First-principles data

formula	case	theory	remark	zero-point contribution to ΔH_sub [kJ mol⁻¹]
the sublimation 1/2 Ga2(C5H10N)2H4(s) → GaC5H12N(g) (C5H10N has SMILES C1CC[N-]CC1)	molecular crystal, space group P21/c, 2 formula units per primitive cell	rev-vdW-DF2	this method missed its lab check on differences between like compounds	-5.5